First-principles data

With r2SCAN+rVV10 with HSE06 band edges, we obtain for hexagonal MoTe2(0001) with a TmNiSb(110) overlayer (remark: 4f levels left out) a valence-band edge of the film above that of the substrate of 0.761 eV and a conduction-band edge of the film above that of the substrate of -0.0646 eV.
Calculations on TmNiSb(110) with a BeSe(110) overlayer with r2SCAN+rVV10 with HSE06 band edges (remark: 4f levels left out) yield a valence-band edge of the film above that of the substrate of -1.55 eV and a conduction-band edge of the film above that of the substrate of 1.40 eV.
With r2SCAN+rVV10 with HSE06 band edges, we obtain for F-43m GaP(110) on Pnma Sb2S3(100) a valence-band edge of the film above that of the substrate of 0.720 eV and a conduction-band edge of the film above that of the substrate of 1.15 eV.
Calculations on MoSe2(0001) with a rhombohedral MoS2(0001) overlayer, coincidence cell 2 with r2SCAN+rVV10 with HSE06 band edges yield a valence-band edge of the film above that of the substrate of -0.368 eV and a conduction-band edge of the film above that of the substrate of -0.359 eV.
Calculations on F-43m BP(110) on P21/c SrNb2O6(010), fit 2 with r2SCAN+rVV10 with HSE06 band edges yield a valence-band edge of the film above that of the substrate of 3.72 eV and a conduction-band edge of the film above that of the substrate of 1.16 eV.
Calculations on MgGeP2(001) with a LaYO3(100) overlayer, coincidence cell 2 with r2SCAN+rVV10 with HSE06 band edges yield a valence-band edge of the film above that of the substrate of -2.35 eV and a conduction-band edge of the film above that of the substrate of 1.92 eV.
Calculations on cubic GeTe(111) with an YOF(0001) overlayer with r2SCAN+rVV10 with HSE06 band edges yield a valence-band edge of the film above that of the substrate of -3.39 eV and a conduction-band edge of the film above that of the substrate of 2.99 eV.
Experimentally, the interface of Ge with ZrO2 has a valence band offset of 3.36 eV (in size, XPS) and a conduction band offset of 1.76 eV (in size, XPS). With r2SCAN+rVV10 with HSE06 band edges, we obtain for Ge(100) with a tetragonal ZrO2(001) overlayer a valence-band edge of the film above that of the substrate of -4.45 eV and a conduction-band edge of the film above that of the substrate of 0.569 eV.